Calculated properties

We ran HSE on amorphous InGaZnO₄ with one O atom replaced by Cl (at a host O position coordinated by Ga (1.93 Å), Zn (1.95 Å) and Ga (1.97 Å) before substitution) (remark: a learned potential made the glass; not checked against measurements; one site in one model) and found that its Fermi level, counted upwards from the conduction band minimum, at which the ion takes two electrons and parts into a neutral O vacancy and a distant ion (charge +1) is 0.75 eV.